According to LAK, a two-dimensional crystal of PTeAsSe2 (uniaxially strained in-plane by +3%, normal to a shortest lattice vector) (remark: doubtful) has a CBM depth below vacuum of 4.5 eV.

According to HSE06 hybrid DFT, a two-dimensional crystal of HfSeTe has a CBM depth below vacuum of 4.6 eV.

According to GGA-PBE, a two-dimensional crystal of ZrSn2Se6 has a CBM depth below vacuum of 5.7 eV.

At the GGA-PBE level, a two-dimensional crystal of diantimony triselenide (Sb2Se3) (both in-plane lattice constants changed by -1%) shows a CBM depth below vacuum of 4.4 eV.

At the HSE06 hybrid DFT level, a two-dimensional crystal of zirconium(IV) selenide (ZrSe2) shows a CBM depth below vacuum of 4.9 eV.

At the PBE+U level, a sheet of NiBrI (remark: doubtful) shows a CBM depth below vacuum of 3.6 eV.

According to GGA-PBE, a two-dimensional crystal of ordered W0.5Mo0.5Se1.5Te0.5 (-0.75% uniaxial strain along the shortest lattice vector) (remark: doubtful) has a CBM depth below vacuum of 3.9 eV.

According to SCAN, a two-dimensional crystal of ordered In0.5Ga0.5Se (uniaxially strained in-plane by +1.6%, normal to a shortest lattice vector) (remark: doubtful) has a CBM depth below vacuum of 4.5 eV.